Simulation summary

bixbyite In2O3 in Ia-3, Mg on In's site next to N on O's site, charge +1, C1 symmetry by RPBE at r2SCAN's lattice -> N–O bond length at the defect 1.387 Å, average distance between the defect Mg atom and 2 neighboring O atoms 2.022 Å
ferroelectric orthorhombic hafnium(IV) oxide, Al_{Hf}–N_{O} complex, charge +1, at a 3-fold site of O, C1 symmetry by DFT (r2SCAN) -> N–O bond length at the defect 1.427 Å, average distance between the defect Al atom and 2 neighboring O atoms 1.832 Å, total magnetic moment (spin contribution) 1 Bohr magnetons